Computed values

At the r2SCAN level, diffusion of the interstitial N along the Σ3 (112)[1-10] symmetric tilt grain boundary in CsCl-type NiAl (remark: not checked against measurements) shows a defect formation energy at the boundary minus that of the same defect in bulk NiAl of -0.69 eV.

At the RPBE level, diffusion of the Al vacancy along the coincidence interface of NiAl(110) with Ru(0001) (CSL-type match of 8:15 surface cells, in-plane rotation 30°, Ru strain -0.2% and -2.2%) (remark: the same calculation in r2SCAN missed its lab check; an idealized interface) shows a defect formation energy at the boundary minus that of the same defect in bulk NiAl of -0.38 eV.